Calculated properties

Q: What does MACE-MPA-0 (machine-learned potential) give for RhAu3Cu4 (space group I4/mmm)?
A: The Voigt–Reuss–Hill shear modulus is 44.56 GPa, the Hill-averaged Young's modulus is 120.9 GPa, the elastic stiffness c11 is 194.1 GPa, the elastic stiffness c12 is 111.9 GPa, the elastic stiffness c13 is 127.2 GPa and the elastic stiffness c33 is 153.0 GPa.